DFT results

Q: What does ωB97M-V//ωB97X-D3(BJ) give for the CuCl⁻ + Cl dissociation channel of isolated CuCl2⁻ (remark: not checked against measurements; the double hybrid and the other functionals disagree)?
A: The dissociation energy D_0 is 5.46 eV.

Q: What does rev-vdW-DF2 give for CH3CH2CH2CH2* → CH3CH2CH2CH* + H* on the Al-terminated Al3Ti(110) surface (remark: not checked against measurements)?
A: The ΔrE for separately adsorbed species is 0.23 eV.

Task: estimate the HISS + one-dimensional multiphonon theory with HSE06 coupling result for Ge on N's site in wurtzite GaN (P63mc) (net spin 1 μB at charge 0 and 0 μB at charge -1) (remark: from an extrapolated curve; other routes probably dominate; such values missed their lab check badly, and real capture can be far faster).
Answer: direct multiphonon hole capture cross-section at 300 K, charge state -1 2.4e-22 cm²

Task: estimate the r2SCAN with HSE06 band edges result for an As atom occupying a Ga lattice site in α-Ga2O3.
Answer: zero-phonon line for hole capture in charge state 0 3.14 eV, reorganization energy for hole capture by the q = 0 defect 1.12 eV, mean phonon energy Eph for capture of a hole by the 0 charge state 65 meV, Huang–Rhys factor (lower bound) for hole capture in the 0 charge state 17.2, classical hole capture barrier (q = 0) 0.90 eV and FWHM at 300 K of the luminescence from hole capture by a centre of charge 0 0.69 eV